{"formula": "interstitial oxygen in amorphous indium gallium zinc oxide (In:Ga:Zn = 2:1:1)", "case": "at a site where it rests at charge 0 as a peroxide ion, with O bonded to In at 2.25 Å, In at 2.38 Å, In at 2.43 Å, and O bonded to In at 2.27 Å, Ga at 2.34 Å, In at 2.47 Å", "xc": "HSE06", "remark": "a learned potential made the glass; not checked against measurements, and a related check on crystals missed; the RPA puts such levels lower in energy; one site in one model; includes a lasting rearrangement of the glass", "(0/2-) thermodynamic transition level below the conduction band edge [eV]": 0.76}
{"formula": "single In adatom on a free-standing pristine 1T-HfS2 monolayer", "xc": "HSE06+rVV10 on r2SCAN+rVV10 geometries", "remark": "the same calculation in r2SCAN+rVV10 missed its lab check; may not be converged", "ΔETS for atom permeation, referenced to the gas-phase atom [eV]": 3.55}
{"formula": "reaction Ru(CH2CHCHCH2)(PhEt)* + O* → Ru(CH2CHCHCH2)* + cyclo[C(CH2CH3)CH(O)CHCHCHCH]* on Ru(10-15)", "case": "PhEt: ethylbenzene", "xc": "rev-vdW-DF2", "remark": "this method missed its lab check; the path may rise further; a much lower path may exist; only an estimate, as no saddle converged", "ΔE‡ from the separately adsorbed reactants [eV]": 3.12}
{"formula": "bare AlN(10-10)", "case": "surface N atom (bonded to 3 Al, and to Mo of the adsorbate; 0.1 Å above the adsorbate-free surface's top heavy atom) beside reacted MoO2Cl2 (split into ClMoO2 (on Al and N) and Cl (on Al)), coverage 1.08 per nm²", "xc": "HSE06 ΔSCF on r2SCAN+rVV10 geometries", "remark": "its lab check passed, but had no case like this; other products may be lower", "N 1s XPS binding energy referred to the vacuum level of the surface before adsorption and calibrated to a single measured peak [eV]": 401.15, "N 1s CLS relative to the substrate component [eV]": 0.03}
{"formula": "rock-salt TaC", "sg": "Fm-3m", "case": "Zr on Ta's site", "xc": "RPBE", "remark": "not checked against measurements", "triply degenerate eigenvalue of the elastic dipole tensor (> 0 for dilatation of the crystal) [eV]": 6.0}
{"formula": "Ga replacing Al near the interface of an amorphous Al2O3 layer on amorphous InGaZnO4", "case": "layer: amorphous InGaZnO4, distance from interface 1: 0.3 Å, bonded atoms: 5 O", "xc": "HSE06", "remark": "one site in one model", "net spin moment, q = 0 [Bohr magnetons]": 0.00, "d_min of the Ga atom (bond to O, q = 0) [Å]": 1.805, "IAO charge of the Ga atom, charge state 0 [e]": 1.12}
{"formula": "α-quartz SiO2", "sg": "P3221", "case": "C on O's site next to Mg on Si's site, charge -1, spin 1/2, about C1 symmetry, nucleus: O with 2 Si at 1.59 to 1.63 Å, 2.87 Å from the atom with the most spin", "xc": "PBEsol on HSE06 geometries", "a_iso(¹⁷O) [MHz]": -20.2, "¹⁷O anisotropic hfi parameter (A∥ − a)/2 [MHz]": -2.80, "quadrupolar coupling constant χ of oxygen-17 [MHz]": -5.17, "Voronoi spin population of the atom [electrons]": 0.023}
{"formula": "W", "sg": "Im-3m", "case": "free-standing 0.8 nm diameter [110] nanowire, 14 atoms per repeat", "xc": "r²SCAN", "remark": "magnetic here, unlike the bulk, perhaps spuriously", "mean bond-length relaxation (d_relaxed − d_ideal)/d_ideal from the ideal cut [%]": -3.5, "maximum internuclear distance across the wire [Å]": 7.4}
{"formula": "isolated neutral S–Sc diatomic system", "case": "lowest-lying state found, central collision (b = 0), energy in the centre-of-mass frame", "xc": "scalar-relativistic LDA", "remark": "not checked against measurements", "minimum interatomic separation R_min in a collision at 1 eV [Å]": 1.562, "minimum interatomic separation R_min in a collision at 3 eV [Å]": 1.514, "minimum interatomic separation R_min in a collision at 10 eV [Å]": 1.391, "minimum interatomic separation R_min in a collision at 30 eV [Å]": 1.186, "minimum interatomic separation R_min in a collision at 100 eV [Å]": 0.931, "minimum interatomic separation R_min in a collision at 300 eV [Å]": 0.697}
{"formula": "non-crystalline In-Zn oxide of metal composition In:Zn = 1:3", "case": "O atom (bonded to 4 Zn; 2.87 Å from the defect) at interstitial H (charge +1; as a hydroxyl; nearest metals Zn at 2.3 Å, Zn at 2.4 Å, Zn at 2.5 Å, Zn at 2.6 Å and Zn at 2.7 Å)", "xc": "LAK on r2SCAN geometries", "remark": "such values missed their lab check; a learned potential made the glass", "oxygen-17 quadrupolar coupling C_Q [MHz]": 1.42}
{"formula": "SiC (silicon carbide)", "sg": "No. 216", "case": "substitutional B solute on the C site at a coherent (111) twin boundary, rotational twin, charge state -1", "xc": "HSE06 on r2SCAN geometries", "remark": "not checked against measurements", "dopant segregation energy at the site closest to the fault plane, taken from the side of the polar fault with the lower dopant energy, negative values meaning segregation is favored [eV]": 0.101, "dopant segregation energy at the most favorable site near the fault, taken from the side of the polar fault with the lower dopant energy, negative values meaning segregation is favored [eV]": -0.032}
{"formula": "bare a-Al2O3 slab", "case": "reaction AlCl3* + CO(g) → AlCl3(CO)* at a top Al atom (originally bonded to 3 O), in-plane supercell area: 1.11 nm2", "xc": "HSE06-D3(BJ)//r2SCAN+rVV10", "remark": "not checked against measurements; a state may be metastable; one patch of a glass that a learned potential made", "ligand-uptake reaction energy [eV]": -0.12}
{"formula": "2H-molybdenum diselenide", "sg": "No. 194", "case": "substitutional hafnium impurity at the molybdenum site", "xc": "HSE06", "remark": "spin-orbit coupling matters here, and is left out; less sure for a partly filled d or f shell", "(1-/2-) thermodynamic transition level above the valence band edge [eV]": 0.73, "(1-/2-) thermodynamic transition level below the conduction band edge [eV]": 0.68}
{"formula": "amorphous oxide with a metal composition of In:Ga:Zn = 2:3:1", "case": "In atom (with a share of the trapped electrons; neighbours O at 2.11, 2.16 and 2.21 Å; nearest metal Ga at 2.68 Å; 3.5 Å from the defect) at interstitial H (charge -1; as a hydroxyl; nearest metals Ga at 2.4 Å, In at 2.6 Å, Ga at 2.6 Å, In at 3.0 Å and Zn at 3.1 Å)", "xc": "r2SCAN ΔSCF", "remark": "not checked against measurements; a learned potential made the glass; metals trap two of the electrons, and in HSE06 such forms are almost never as stable as charge +1; without the cell's charged background, about 0.2 eV higher per unit of positive charge", "In 3d core-level binding energy shift relative to the In average in the defect-free film [eV]": -0.38}
{"formula": "bare Mo(110) surface", "case": "(cyclopentadienyl)tris(dimethylamido)hafnium adsorbed, 1.12 nm² periodic slab model", "xc": "rev-vdW-DF2//r2SCAN+rVV10", "remark": "this method missed its lab check on desorption", "molecular adsorption energy (negative if bound) [eV]": -2.89}
{"formula": "ceria (CeO2)", "sg": "Fm-3m", "case": "interstitial Mo", "xc": "DD-RSH-CAM", "remark": "a lower state may be missing; less sure for a partly filled d or f shell; r2SCAN misplaces the host's 4f levels; a charge may not be stable; this method missed its lab check", "(4+/3+) thermodynamic transition level above the valence band edge [eV]": 2.27, "(4+/3+) thermodynamic transition level below the conduction band edge [eV]": 2.87, "(3+/2+) thermodynamic transition level above the valence band edge [eV]": 2.39, "(3+/2+) thermodynamic transition level below the conduction band edge [eV]": 2.75}
{"formula": "inward migration of oxygen at the Al/Sc-terminated (111) surface of Al3Sc", "case": "weakest-bound of 9 O adatoms per supercell (10.3 atoms/nm²), from its preferred subsurface site in the top 2.15 Å to its preferred site 2.15 to 4.3 Å below the surface, others still adsorbed", "xc": "rev-vdW-DF2", "remark": "not checked against measurements; the layer reconstructs the surface, and other reconstructions may be lower", "overall classical barrier height (ZPE excluded) [eV]": 1.86, "zero-point energy correction to the barrier [eV]": -0.04, "frequency factor at 300 °C [s⁻¹]": 1e+13}
{"formula": "amorphous InGaZnO4 of low density (4.75 g/cm³)", "case": "O atom (bonded to 2 In, 1 Ga and 1 Zn; 2.52 Å from the defect) at an O vacancy holding two H (charge 0; as two H on metals; the missing O was bonded to 2 In and 1 Ga; nearest metals Ga at 1.7 Å, In at 2.0 Å, In at 2.4 Å, Ga at 3.3 Å and Zn at 3.8 Å)", "xc": "r²SCAN", "remark": "not checked against measurements; a learned potential made the glass; with the core hole its sign may differ", "initial-state chemical shift of the O 1s binding energy from its mean in the defect-free film [eV]": 0.30, "initial-state O 1s core-level binding energy shift relative to the same atom in the defect-free structure [eV]": 0.19}
{"formula": "an isolated pair of neutral Br and Y atoms", "case": "lowest electronic state found, positive if the Y end is positive", "xc": "scalar-relativistic r2SCAN", "dipole moment with the atoms 0.7 Å apart [D]": 1.55, "dipole moment with the atoms 0.8 Å apart [D]": 1.51, "dipole moment with the atoms 0.9 Å apart [D]": 1.32, "dipole moment with the atoms 1 Å apart [D]": -0.64, "dipole moment with the atoms 1.1 Å apart [D]": -0.12, "dipole moment with the atoms 1.2 Å apart [D]": -2.32}
{"formula": "crystalline Si3Ge (P-4m2) with 2.5×10²⁰ cm⁻³ of C impurities at 2.08% Ge-site occupancy", "case": "non-SOC calculation, ordered alloy host at its undoped r2SCAN lattice constants, periodic neutral impurity array", "xc": "r²SCAN", "remark": "not checked against measurements", "impurity potential seen by electrons 0.18 eV from EC at a crystal momentum transfer of 0.38 Å⁻¹ (rms matrix element × V_cell) [eV Å³]": 97}
{"formula": "ZrN (zirconium nitride)", "sg": "No. 225", "case": "bound H–vacancy pair, with the vacancy on the N site,, H at a site neighboring 6 Zr", "xc": "RPBE on rescaled r2SCAN geometries", "remark": "not checked against measurements", "interstitial H–vacancy binding energy without zero-point correction (positive = attractive) [eV]": 1.82, "energy released when the vacancy captures an interstitial H atom (positive if exothermic, with r²SCAN zero-point correction) [eV]": 1.93}
{"formula": "the reaction Al(acac)(CH3)* → Al(acac)* + CH3* on Cu(111)", "case": "acac: acetylacetonate", "xc": "optB88-vdW//rev-vdW-DF2", "remark": "the same calculation in rev-vdW-DF2 missed its lab check", "forward barrier Ea,fwd, referenced to the adsorbed reactant [eV]": 1.22}
{"formula": "amorphous HfO2 with 6.7 OH per nm²", "case": "reaction Hthd → thd* + H* (by O-H scission; Hthd = 2,2,6,6-tetramethyl-3,5-heptanedione (enol)), 2.39 nm² cell", "xc": "r2SCAN+rVV10", "remark": "an unconfirmed saddle; one patch of a glass that a learned potential made; other bonds change too", "H–O separation at the saddle point for the bond that forms [Å]": 1.31, "O–Hf separation at the saddle point for the bond that forms [Å]": 2.21, "dTS(O–H) of the bond cleaved in the reaction [Å]": 1.13, "lower bound on the imaginary frequency of the transition state [1/cm]": 106}
{"formula": "Ti(CH3)Cl3* dissociation to TiCl3* + CH3* on Si-terminated TiSi2 (C54) (111)", "xc": "harmonic transition-state theory on optB88-vdW//rev-vdW-DF2", "remark": "the same calculation in rev-vdW-DF2 missed its lab check on barriers; the surface itself rearranges", "200 °C forward rate constant, log10(k/s⁻¹)": 10.3, "300 °C forward rate constant, log10(k/s⁻¹)": 10.7, "400 °C forward rate constant, log10(k/s⁻¹)": 11.0, "log10 of the reverse rate constant in s⁻¹ at 300 °C, per site at unit coverages": 7.4, "log10 of the reactive sticking coefficient at 300 °C": 0.0}